DFT (PBEsol) run on B3Sb2As (P3m1) finished: average volume per atom = 16 Å³/atom